Simulation summary

When the reaction Ir(MeCp)(chd)(g) + 12 H2O(g) → Ir(s) + C6H6(g) + 6 CO2(g) + 33/2 H2(g) (chd: 1,3-cyclohexadiene) is calculated with ωB97M(2) with measured sublimation enthalpies (remark: the same calculation in ωB97M-V missed its lab check), the heat of reaction at 298 K (ΔH) is 4.91 eV.